Simulation summary

| crystal | symmetry | case | method | remark | result |
|---|---|---|---|---|---|
| the aqueous cleavage of the Ge-O bond of GeH2(GeH3)-OH (a cluster model of germanium) by HCl | - | 3 further explicit waters, etchant at 1 mol/L, its parts already together, associative path | ωB97M-V/SMD//B3LYP-D4 | this method missed its lab check | gas-phase electronic term ΔE‡_gas of the Gibbs energy of activation at 25 °C -24.4 kJ/mol; continuum solvation contribution to the Gibbs energy of activation at 25 °C -0.5 kJ/mol; zero-point energy contribution to the Gibbs free energy of activation at 25 °C -0.7 kJ/mol; thermal enthalpy part of the Gibbs energy barrier at 25 °C 1.4 kJ/mol; ΔG‡ − ΔH‡ at 25 °C (entropic term, −TΔS‡) 48.0 kJ/mol |
| hydroxylated monoclinic ZrO2(-111), with 4.5 bridging OH per nm² | - | reaction MoCl5 → MoCl4* + Cl* at a full inhibitor layer of acetylacetone (enol) (bound by Hacac + OH* → C5H7O2* + H2O; 3.0 per nm²), 1.33 nm² cell | r2SCAN+rVV10 | an unconfirmed saddle | Bader net atomic charge of the reacting Zr at the saddle point 2.67 e; Bader net atomic charge of the reacting O at the saddle point -0.98 e; Bader net atomic charge of the reacting Mo at the saddle point 2.21 e; Bader net atomic charge of the reacting Cl at the saddle point -0.70 e |
| reaction MoH2Cp2* + H* → MoH2(Cp)* + CpH* on Si-terminated hexagonal MoSi2(10-11) | - | - | optB88-vdW//rev-vdW-DF2 | this method puts whole depositions too far uphill | ΔE_r (each adsorbed species calculated separately) -1.66 eV |
| gas-phase DEA reaction PtOF₂ + e⁻ → PtOF⁻ + F | - | - | PBE0-D3(BJ)//ωB97X-D3(BJ) | not checked against measurements | 0 K thermochemical threshold energy -0.87 eV |
| SiO₂ film on Si₃N₄ | - | model's 9 Si atoms bonded to three O and one N in the amorphous SiO2 in a stack | PBEsol on HSE06 geometries | atoms' shifts narrowly missed their lab check; one small model of the interface; the frozen core made Si's shifts 12% too large in test molecules; includes this model's interface dipole | average initial-state Si 2p core-level shift relative to the mean binding energy inside the amorphous Si₃N₄ 0.41 eV; lowest value of the initial-state Si 2p core-level shift (CLS) with the mean line inside the a-Si₃N₄ layer taken as zero -0.02 eV; highest Si 2p core-level BE shift excluding final-state effects, referenced to the mean line inside the amorphous Si₃N₄ 0.93 eV |
| acetic acid adsorbed on GaN(0001), with NH2 on three in four of the top Ga atoms and NH3 on the rest | - | coverage 0.95 per nm², intact | HSE06-D3//r2SCAN+rVV10 | not checked against measurements; the slab has an unscreened polarization field; at best metastable, as a reacted form is lower in r2SCAN+rVV10 | electronic adsorption energy ΔE_ads, exothermic negative -0.61 eV |
| amorphous oxide with a metal composition of In:Ga:Zn = 2:2:1 | - | O atom (bonded to 2 In and 1 Ga; 2.95 Å from the defect) at interstitial H (charge -1; as H on metal; nearest metals Ga at 1.7 Å, Zn at 1.7 Å, In at 3.0 Å, Ga at 3.0 Å and In at 3.2 Å) | LAK on r2SCAN geometries | such values missed their lab check; a learned potential made the glass; usually not the lowest form at this charge; includes a lasting rearrangement of the glass | electric quadrupole coupling constant C_Q of the O-17 nucleus 4.87 MHz |
| the gas-phase dissociation Se(SiH3) → Se + SiH3 | - | - | B2GP-PLYP-D3(BJ)//ωB97X-D3(BJ) | not checked against measurements | BDE at 0 K 3.12 eV |
| InGaZnO₄ in the amorphous state | - | Ga atom (bonded to 4 O; to 5 O without the defect; 3.55 Å from the defect) at an O vacancy holding one H (charge -1; as H on metal; the missing O was bonded to 2 Ga and 1 Zn; nearest metals Zn at 1.6 Å, Ga at 1.8 Å, Ga at 1.9 Å, Zn at 3.2 Å and In at 3.3 Å) | LAK on r2SCAN geometries | such values missed their lab check; a learned potential made the glass; it may ionize in a larger cell; metals trap two of the electrons, and in HSE06 such forms are almost never as stable as charge +1 | ⁷¹Ga quadrupole coupling constant (C_Q) 24.6 MHz |
| gaseous TaOCl3 | - | name: trichlorooxotantalum | ωB97M-V//ωB97X-D3(BJ) | - | Ta 5d component of the MO hosting the attached electron after geometry relaxation of the anion 68 %; Cl 3p component of the MO hosting the attached electron after geometry relaxation of the anion 19 %; Ta 6s component of the MO hosting the attached electron after geometry relaxation of the anion 4 %; fraction of the relaxed anion's excess-electron orbital outside the occupied free-atom shells 7 %; excess-electron orbital RMS radius (optimised anion) 1.7 Å |
| GaN, layered hexagonal, buckling suppressed by constraint, Sc dopant on 16.7% of cation sites | - | wz (0001) in-plane lattice, ε_∥ = +1%, 1 SQS, Ga₄₀Sc₈N₄₈ | LDA | not checked against measurements | film energy relative to the wurtzite-type film 388.1 meV per formula unit |
| adsorbed CH₃ on the (111) surface of iridium | - | slab cell with a surface area of 1.03 nm² | rev-vdW-DF2 | - | average chemisorption or physisorption energy per adsorbate at 1.0 per nm², negative if bound -2.22 eV; average chemisorption or physisorption energy per adsorbate at 3.9 per nm², negative if bound -2.21 eV; average chemisorption or physisorption energy per adsorbate at 5.8 per nm², negative if bound -2.18 eV; average chemisorption or physisorption energy per adsorbate at 7.8 per nm², negative if bound -2.13 eV; average chemisorption or physisorption energy per adsorbate at 8.7 per nm², negative if bound -2.03 eV; average chemisorption or physisorption energy per adsorbate at 9.7 per nm², negative if bound -1.92 eV |
| e + SnCl₃(O₂CH) → O₂CH + SnCl₃+ + 2e (dissociative ionization, gas phase) | - | - | ωB97M-V//ωB97X-D3(BJ) | not checked against measurements | 0 K thermochemical threshold energy 12.33 eV |
| a 6-atom Ir cluster on TiN(111), with a full layer of O in the places of the next N | - | lowest form found, unreacted with the surface | RPBE | the same calculation in r2SCAN+rVV10 missed its lab check; an idealized termination | E/atom above the bulk metal 2.54 eV; binding energy per atom relative to free atoms (positive = bound) 3.99 eV |
| hydrogen interstitial (H_i) in amorphous In-Zn oxide with In:Zn = 1:1 | - | - | DD-PBE0 | a learned potential made the glass; not checked against measurements; in r2SCAN it would probably ionise first at some sites; a larger cell would probably lower r2SCAN's barrier at some sites | standard deviation of the easiest single hop's barrier height over sites, for H hopping from metal to metal in charge state -1 0.35 eV |
| Cu | Fm3̄m, cubic | Cl_Cu + H_i defect complex, 108-atom host supercell | r2SCAN | not checked against measurements; only an order of magnitude, with no vibrational entropy | log₁₀ K_pair at 100 °C (dilute-limit equilibrium ratio of pair concentration to the product of isolated-solute concentrations, all per host atom) 2.2; log₁₀ K_pair at 400 °C (dilute-limit equilibrium ratio of pair concentration to the product of isolated-solute concentrations, all per host atom) 1.7 |
| gaseous NbCl5(CO) | - | - | PBE0-D3(BJ) | - | dipole moment 1.16 D; energy of the highest occupied molecular orbital -8.76 eV; theoretical H-L gap 4.58 eV; zero-point vibrational energy 37.5 kJ/mol; standard entropy S° at 298 K 448 J/(mol K); harmonic vibrational frequency of the most intense IR band 396 1/cm |
| polar orthorhombic (Pca21) ZrO2 with Tm on 12.5% of the cation sites and compensating vacancies on 3.12% of the O sites | - | stress-free, one quasi-random Zr28Tm4O62 cell, single domain, axis 1 the long one and 3 along the polarization as counted from fluorite | HSE06 | not checked against measurements; the polar phase is strongly distorted | stiffness matrix element C44 59 GPa; stiffness matrix element C55 59 GPa; stiffness matrix element C66 84 GPa |
| clean silicon (100) surface with p(2×2) ordering of buckled dimers | - | reaction SiCl4 → SiCl3* + Cl*, in-plane cell area 1.18 nm² | r2SCAN+rVV10 | the path was followed in a higher electronic state | length of the new Si-Si bond in the product 2.33 Å; product-state length of the newly formed Cl–Si bond 2.08 Å |
| one In atom on defect-free freestanding single-layer 1H-MoTe₂ | - | - | r2SCAN+rVV10 | this method missed its lab check | depth of the deepest binding site below the free-atom energy (positive if bound) 1.27 eV; energy at the penetration transition state, referenced to the free atom 1.72 eV; lowest-energy-site energy with respect to bulk indium 1.38 eV; E_f of the penetration transition state (μ_In = bulk In) 4.37 eV |
| third transition state in the aqueous cleavage of the Si-N bond of Si(OH)3-NHSi(CH3)3 (a cluster model of SiCN) by F⁻ | - | 3 further explicit waters, etchant at 1 mol/L, associative path; at this point: H transfer | B3LYP-D4/C-PCM | - | Si–N distance to the leaving group 2.015 Å; imag. freq. (abs. value) 772 1/cm |
| interstitial Mo solute atom in hydrogenated amorphous silicon carbonitride SiCN:H (39% H) | - | lowest-energy site per supercell, averaged over supercells | r2SCAN+rVV10 on r2SCAN geometries | not checked against measurements; the glass is a bond-switching model | (2+/+) defect level above the top of the valence band 0.49 eV; (+/0) defect level above the top of the valence band 1.15 eV |
| molybdenum silicide Mo₅Si₃ | I4/mcm, tetragonal | exchange of a host Si atom with a neighboring Si vacancy, 8h → 4a diffusion path between silicon sites 3.79 Å apart, hop vector (-0.17, -0.33, 0.25) in lattice coordinates | RPBE | not checked against measurements | migration barrier 5.31 eV; saddle-point energy relative to the final state of the forward jump 4.68 eV |
| wurtzite AlN with 33.3% La on the cation sublattice | - | (0001) film, -1% biaxial strain, one Al₃₂La₁₆N₄₈ SQS, single-domain | r2SCAN | not checked against measurements | stiffness matrix element C11 209 GPa; stiffness matrix element C12 118 GPa; stiffness matrix element C13 101 GPa; stiffness matrix element C33 238 GPa; stiffness matrix element C44 42 GPa |